{"formula": "the reaction N2H4* → NH2NH* + H* on Rh(111)", "xc": "harmonic transition-state theory on optB88-vdW//rev-vdW-DF2", "remark": "the same calculation in rev-vdW-DF2 missed its lab check on barriers", "lg(k_fwd/s⁻¹) at 200 °C": 5.6, "lg(k_fwd/s⁻¹) at 300 °C": 6.9, "lg(k_fwd/s⁻¹) at 400 °C": 7.8, "log10 of the reverse reaction rate per site in s⁻¹ at unit coverages and 300 °C": 3.4, "log10 of the reactive sticking probability at 300 °C": 0.0}
{"formula": "bond cleavage in adsorbed SiIOC(CH3)(CHC(CH3)(O)) yielding the adsorbates SiOC(CH3)(CHC(CH3)(O)) and I on the Si-terminated (011) facet of the MnP-type phase of RhSi (cell edges b < a < c)", "xc": "harmonic transition-state theory on r²SCAN+rVV10//rev-vdW-DF2", "remark": "the same calculation in rev-vdW-DF2 missed its lab check on barriers", "lg(k_fwd/s⁻¹) at 200 °C": 2.8, "lg(k_fwd/s⁻¹) at 300 °C": 4.5, "lg(k_fwd/s⁻¹) at 400 °C": 5.7, "log10 of the reverse reaction rate per site in s⁻¹ at unit coverages and 300 °C": 9.0}
{"formula": "cyclo[CH(O)CH2CH2CHCHCH2CH2CH]_ad + O_ad → cyclo[CCH(O)CH2CH2CHCHCH2CH2]_ad + OH_ad on the (111) surface of Ir", "xc": "harmonic transition-state theory on r²SCAN+rVV10//rev-vdW-DF2", "remark": "the same calculation in rev-vdW-DF2 missed its lab check on barriers", "common logarithm of the rate constant of the forward reaction in s⁻¹ per site, at 200 °C and unit coverages": 1.1, "common logarithm of the rate constant of the forward reaction in s⁻¹ per site, at 300 °C and unit coverages": 3.3, "common logarithm of the rate constant of the forward reaction in s⁻¹ per site, at 400 °C and unit coverages": 4.8, "log10 of the reverse reaction rate per site in s⁻¹ at unit coverages and 300 °C": 0.0}
{"formula": "the reaction RuCl2* → RuCl* + Cl* on Ru(0001)", "xc": "harmonic transition-state theory on optB88-vdW//rev-vdW-DF2", "remark": "the same calculation in rev-vdW-DF2 missed its lab check on barriers", "lg(k_fwd/s⁻¹) at 200 °C": 9.2, "lg(k_fwd/s⁻¹) at 300 °C": 9.8, "lg(k_fwd/s⁻¹) at 400 °C": 10.2, "log10 of the reverse reaction rate per site in s⁻¹ at unit coverages and 300 °C": 7.0}
{"formula": "reaction cyclo[CH2CH2CH2CHCH]* → cyclo[CH2CH2CHCHCH]* + H* on Al-terminated Al3Ta(110)", "xc": "harmonic transition-state theory on rev-vdW-DF2", "remark": "this method missed its lab check on barriers", "lg(k_fwd/s⁻¹) at 200 °C": 3.2, "lg(k_fwd/s⁻¹) at 300 °C": 4.9, "lg(k_fwd/s⁻¹) at 400 °C": 6.2, "log10 of the reactive sticking probability at 300 °C": -7.5}
{"formula": "the reaction NH2* + O* → NH* + OH* on N/Ti-terminated TiN(100)", "xc": "harmonic transition-state theory on RPBE//rev-vdW-DF2", "common logarithm of the rate constant of the forward reaction in s⁻¹ per site, at 200 °C and unit coverages": 4.8, "common logarithm of the rate constant of the forward reaction in s⁻¹ per site, at 300 °C and unit coverages": 6.1, "common logarithm of the rate constant of the forward reaction in s⁻¹ per site, at 400 °C and unit coverages": 6.9, "log10 of the reverse reaction rate per site in s⁻¹ at unit coverages and 300 °C": 11.4}
{"formula": "surface reaction CH3N(CH2)CHC(CH2)O* + O* ⟶ CH2N(CH2)CHC(CH2)O* + OH* on the Cu(111) slab", "xc": "harmonic transition-state theory on optB88-vdW//rev-vdW-DF2", "remark": "the same calculation in rev-vdW-DF2 missed its lab check on barriers", "common logarithm of the rate constant of the forward reaction in s⁻¹ per site, at 200 °C and unit coverages": 7.5, "common logarithm of the rate constant of the forward reaction in s⁻¹ per site, at 300 °C and unit coverages": 8.4, "common logarithm of the rate constant of the forward reaction in s⁻¹ per site, at 400 °C and unit coverages": 9.0, "log10 of the reverse reaction rate per site in s⁻¹ at unit coverages and 300 °C": 9.1}
{"formula": "dissociation step *SiBr3CH3 → *SiBr3 + *CH3 on the (110) facet of W", "xc": "harmonic transition-state theory on rev-vdW-DF2", "remark": "this method missed its lab check on barriers; the path may rise further; only an estimate, as no saddle converged; further bonds break past the saddle", "lg(k_fwd/s⁻¹) at 200 °C": 11.3, "lg(k_fwd/s⁻¹) at 300 °C": 11.5, "lg(k_fwd/s⁻¹) at 400 °C": 11.6, "log10 of the reverse reaction rate per site in s⁻¹ at unit coverages and 300 °C": -3.5, "log10 of the reactive sticking probability at 300 °C": 0.0}
{"formula": "NH2* + O* → NH* + OH* on Si-terminated C54-TiSi2(111)", "xc": "harmonic transition-state theory on r²SCAN+rVV10//rev-vdW-DF2", "remark": "the same calculation in rev-vdW-DF2 missed its lab check on barriers; the surface itself rearranges", "common logarithm of the rate constant of the forward reaction in s⁻¹ per site, at 200 °C and unit coverages": 3.5, "common logarithm of the rate constant of the forward reaction in s⁻¹ per site, at 300 °C and unit coverages": 5.1, "common logarithm of the rate constant of the forward reaction in s⁻¹ per site, at 400 °C and unit coverages": 6.2, "log10 of the reverse reaction rate per site in s⁻¹ at unit coverages and 300 °C": 10.2}
{"formula": "Al–I bond scission in AlI* to give Al* and I* on Al-terminated Al3Ti(110)", "xc": "harmonic transition-state theory on r²SCAN+rVV10//rev-vdW-DF2", "remark": "the same calculation in rev-vdW-DF2 missed its lab check on barriers", "lg(k_fwd/s⁻¹) at 200 °C": 5.8, "lg(k_fwd/s⁻¹) at 300 °C": 7.0, "lg(k_fwd/s⁻¹) at 400 °C": 7.8, "log10 of the reverse reaction rate per site in s⁻¹ at unit coverages and 300 °C": 8.5, "log10 of the reactive sticking probability at 300 °C": 0.0}
{"formula": "reaction cyclo[CH2CH2CH2CH2CHCH]* → cyclo[CH2CH2CH2CHCHCH]* + H* on Si-terminated Mo3Si(110)", "xc": "harmonic transition-state theory on r²SCAN+rVV10//rev-vdW-DF2", "remark": "the same calculation in rev-vdW-DF2 missed its lab check on barriers", "lg(k_fwd/s⁻¹) at 200 °C": 8.0, "lg(k_fwd/s⁻¹) at 300 °C": 8.6, "lg(k_fwd/s⁻¹) at 400 °C": 9.0, "log10 of the reverse reaction rate per site in s⁻¹ at unit coverages and 300 °C": 8.1, "log10 of the reactive sticking probability at 300 °C": -2.1}
{"formula": "reaction Co(Me-amd)* + O* → Co(CH3NC(CH3)NCH2)* + OH* on Co(0001)", "case": "Me-amd: N,N'-dimethylacetamidinate", "xc": "harmonic transition-state theory on optB88-vdW//rev-vdW-DF2", "remark": "the same calculation in rev-vdW-DF2 missed its lab check on barriers", "common logarithm of the rate constant of the forward reaction in s⁻¹ per site, at 200 °C and unit coverages": -0.2, "common logarithm of the rate constant of the forward reaction in s⁻¹ per site, at 300 °C and unit coverages": 2.0, "common logarithm of the rate constant of the forward reaction in s⁻¹ per site, at 400 °C and unit coverages": 3.6, "log10 of the reverse reaction rate per site in s⁻¹ at unit coverages and 300 °C": 1.0}
{"formula": "surface dissociation step BBB* + * → B2* + B* on Ni/Si-terminated NiSi(111)", "xc": "harmonic transition-state theory on rev-vdW-DF2", "remark": "this method missed its lab check on barriers; the surface itself rearranges; the saddle has no imaginary mode on a rigid slab; the barrier may be too low, as DFT didn't follow the whole path", "lg(k_fwd/s⁻¹) at 200 °C": 4.6, "lg(k_fwd/s⁻¹) at 300 °C": 6.1, "lg(k_fwd/s⁻¹) at 400 °C": 7.1}
{"formula": "the reaction CH3N* → CH2N* + H* on Mo(110)", "xc": "harmonic transition-state theory on optB88-vdW//rev-vdW-DF2", "remark": "the same calculation in rev-vdW-DF2 missed its lab check on barriers", "lg(k_fwd/s⁻¹) at 200 °C": 7.6, "lg(k_fwd/s⁻¹) at 300 °C": 8.4, "lg(k_fwd/s⁻¹) at 400 °C": 9.0, "log10 of the reverse reaction rate per site in s⁻¹ at unit coverages and 300 °C": 7.1}
{"formula": "WF(ads) + H(ads) → W(ads) + HF(ads) on Si-terminated tetragonal WSi2(112)", "xc": "harmonic transition-state theory on optB88-vdW//rev-vdW-DF2", "remark": "the same calculation in rev-vdW-DF2 missed its lab check on barriers; a much lower path may exist", "common logarithm of the rate constant of the forward reaction in s⁻¹ per site, at 200 °C and unit coverages": -20.6, "common logarithm of the rate constant of the forward reaction in s⁻¹ per site, at 300 °C and unit coverages": -14.8, "common logarithm of the rate constant of the forward reaction in s⁻¹ per site, at 400 °C and unit coverages": -10.6, "log10 of the reverse reaction rate per site in s⁻¹ at unit coverages and 300 °C": 7.4}
{"formula": "the reaction SiClI* → SiI* + Cl* on Si-terminated IrSi(011) (axes b < a < c)", "xc": "harmonic transition-state theory on rev-vdW-DF2", "remark": "this method missed its lab check on barriers", "lg(k_fwd/s⁻¹) at 200 °C": 7.9, "lg(k_fwd/s⁻¹) at 300 °C": 8.7, "lg(k_fwd/s⁻¹) at 400 °C": 9.3}
{"formula": "Al(C2H5)_ads → Al_ads + C2H5_ads on Al/Ir-terminated IrAl(110)", "xc": "harmonic transition-state theory on rev-vdW-DF2", "remark": "this method missed its lab check on barriers; a much lower path may exist", "lg(k_fwd/s⁻¹) at 200 °C": -3.5, "lg(k_fwd/s⁻¹) at 300 °C": -0.8, "lg(k_fwd/s⁻¹) at 400 °C": 1.2, "log10 of the reverse reaction rate per site in s⁻¹ at unit coverages and 300 °C": 5.9}
{"formula": "surface reaction Hf(NH2)(HI)I2_ads → Hf(NH2)I2_ads + HI_ads at the Hf/N-terminated (100) surface of HfN", "xc": "harmonic transition-state theory on RPBE//rev-vdW-DF2", "remark": "the program warned about an electronic state; freeing the products takes more than this barrier; a reactant or product has no intact minimum", "lg(k_fwd/s⁻¹) at 200 °C": 9.9, "lg(k_fwd/s⁻¹) at 300 °C": 10.3, "lg(k_fwd/s⁻¹) at 400 °C": 10.6}
{"formula": "ring ligand loss from adsorbed Co(cyclo[C(CHCH3)CHCHCHCH]) to give Co* and cyclo[C(CHCH3)CHCHCHCH]* on the Si termination of CoSi2(111)", "xc": "harmonic transition-state theory on optB88-vdW//rev-vdW-DF2", "remark": "the same calculation in rev-vdW-DF2 missed its lab check on barriers; the program warned about an electronic state", "lg(k_fwd/s⁻¹) at 200 °C": -0.6, "lg(k_fwd/s⁻¹) at 300 °C": 1.8, "lg(k_fwd/s⁻¹) at 400 °C": 3.5, "log10 of the reverse reaction rate per site in s⁻¹ at unit coverages and 300 °C": 8.6}
{"formula": "the reaction CH2NH* → CH2N* + H* on Ni-terminated δ-Ni2Si(100) (axes b < a < c)", "xc": "harmonic transition-state theory on optB88-vdW//rev-vdW-DF2", "remark": "the same calculation in rev-vdW-DF2 missed its lab check on barriers", "lg(k_fwd/s⁻¹) at 200 °C": 0.9, "lg(k_fwd/s⁻¹) at 300 °C": 3.1, "lg(k_fwd/s⁻¹) at 400 °C": 4.6, "log10 of the reverse reaction rate per site in s⁻¹ at unit coverages and 300 °C": 3.1, "log10 of the reactive sticking probability at 300 °C": -2.2}
{"formula": "step c-[C(CH2)CCHCHCH](ad) → c-[C(CH)CCHCHCH](ad) + H(ad) on the Si-terminated (011) facet of PtSi (b < a < c)", "xc": "harmonic transition-state theory on rev-vdW-DF2", "remark": "this method missed its lab check on barriers", "lg(k_fwd/s⁻¹) at 200 °C": 0.6, "lg(k_fwd/s⁻¹) at 300 °C": 2.8, "lg(k_fwd/s⁻¹) at 400 °C": 4.4, "log10 of the reverse reaction rate per site in s⁻¹ at unit coverages and 300 °C": 1.0}
{"formula": "the reaction Sc(acac)2* → Sc(acac)* + acac* on Al/Sc-terminated Al3Sc(111)", "case": "acac: acetylacetonate", "xc": "harmonic transition-state theory on rev-vdW-DF2", "remark": "this method missed its lab check on barriers; an earlier saddle may be higher", "lg(k_fwd/s⁻¹) at 200 °C": 5.5, "lg(k_fwd/s⁻¹) at 300 °C": 7.0, "lg(k_fwd/s⁻¹) at 400 °C": 8.0, "log10 of the reverse reaction rate per site in s⁻¹ at unit coverages and 300 °C": 11.4}
{"formula": "fragmentation of adsorbed Al(C2H5)3F into Al(C2H5)2F and C2H5 adspecies on Al-terminated RuAl(100)", "xc": "harmonic transition-state theory on RPBE//rev-vdW-DF2", "remark": "no saddle, as the path falls straight to the products", "lg(k_fwd/s⁻¹) at 200 °C": 5.6, "lg(k_fwd/s⁻¹) at 300 °C": 6.3, "lg(k_fwd/s⁻¹) at 400 °C": 6.9, "log10 of the reverse reaction rate per site in s⁻¹ at unit coverages and 300 °C": 4.7}
{"formula": "fragmentation of adsorbed CH2C(CH2)NCHC into CH2C(CH2)N and CHC adspecies on Si-terminated NiSi2(111)", "xc": "harmonic transition-state theory on optB88-vdW//rev-vdW-DF2", "remark": "the same calculation in rev-vdW-DF2 missed its lab check on barriers", "lg(k_fwd/s⁻¹) at 200 °C": 0.3, "lg(k_fwd/s⁻¹) at 300 °C": 2.7, "lg(k_fwd/s⁻¹) at 400 °C": 4.5, "log10 of the reverse reaction rate per site in s⁻¹ at unit coverages and 300 °C": 5.1}
{"formula": "CH3C(ad) → CH2C(ad) + H(ad) on β-Mo2N(001) (Mo/N-terminated)", "xc": "harmonic transition-state theory on rev-vdW-DF2", "remark": "this method missed its lab check on barriers", "lg(k_fwd/s⁻¹) at 200 °C": 10.1, "lg(k_fwd/s⁻¹) at 300 °C": 10.6, "lg(k_fwd/s⁻¹) at 400 °C": 11.0, "log10 of the reverse reaction rate per site in s⁻¹ at unit coverages and 300 °C": 7.6}
{"formula": "the reaction Ta((CH3)3CN)(N(CH3)2)2N* → Ta((CH3)3CN)(N(CH3)2)N* + N(CH3)2* on N-terminated ε-TaN(10-11)", "xc": "harmonic transition-state theory on optB88-vdW//rev-vdW-DF2", "remark": "the same calculation in rev-vdW-DF2 missed its lab check on barriers", "lg(k_fwd/s⁻¹) at 200 °C": 6.8, "lg(k_fwd/s⁻¹) at 300 °C": 7.6, "lg(k_fwd/s⁻¹) at 400 °C": 8.1, "log10 of the reverse reaction rate per site in s⁻¹ at unit coverages and 300 °C": 0.4}
{"formula": "CH3NH(ads) → CH3N(ads) + H(ads) on the Ni(111) surface", "xc": "harmonic transition-state theory on r²SCAN+rVV10//rev-vdW-DF2", "remark": "the same calculation in rev-vdW-DF2 missed its lab check on barriers", "lg(k_fwd/s⁻¹) at 200 °C": 8.1, "lg(k_fwd/s⁻¹) at 300 °C": 9.1, "lg(k_fwd/s⁻¹) at 400 °C": 9.8, "log10 of the reverse reaction rate per site in s⁻¹ at unit coverages and 300 °C": 4.0}
{"formula": "the reaction CH3CH2CH2* → CH3CH2CH* + H* on Co/Si-terminated CoSi(100)", "xc": "harmonic transition-state theory on RPBE//rev-vdW-DF2", "lg(k_fwd/s⁻¹) at 200 °C": 7.8, "lg(k_fwd/s⁻¹) at 300 °C": 8.8, "lg(k_fwd/s⁻¹) at 400 °C": 9.4, "log10 of the reverse reaction rate per site in s⁻¹ at unit coverages and 300 °C": 11.6}
{"formula": "reaction Mo(N(CH3)2)3* → Mo(N(CH3)2)2* + N(CH3)2* on Si-terminated hexagonal MoSi2(10-11)", "xc": "harmonic transition-state theory on rev-vdW-DF2", "remark": "this method missed its lab check on barriers; the saddle has no imaginary mode on a rigid slab", "lg(k_fwd/s⁻¹) at 200 °C": 11.9, "lg(k_fwd/s⁻¹) at 300 °C": 12.0, "lg(k_fwd/s⁻¹) at 400 °C": 12.1, "log10 of the reverse reaction rate per site in s⁻¹ at unit coverages and 300 °C": 1.6}
{"formula": "*Al(N(CH3)2)2Cl → *Al(N(CH3)2)2 + *Cl on RhAl(110) (Al/Rh termination)", "xc": "harmonic transition-state theory on rev-vdW-DF2", "remark": "this method missed its lab check on barriers", "lg(k_fwd/s⁻¹) at 200 °C": 8.8, "lg(k_fwd/s⁻¹) at 300 °C": 9.7, "lg(k_fwd/s⁻¹) at 400 °C": 10.4, "log10 of the reverse reaction rate per site in s⁻¹ at unit coverages and 300 °C": 10.6, "log10 of the reactive sticking probability at 300 °C": 0.0}